Computed values

| Crystal | Symmetry | System | Theory | Result |
|---|---|---|---|---|
| PbCdO2 | P4/nmm | - | LDA | me* 0.48 m0 |
| MoHfSeTe3 | P3m1 | (0001) biaxial strain, ε = -1% | GGA-PBE | mean density of states in a window of roughly ±0.2 eV centred on EF 0.341 states/eV per atom |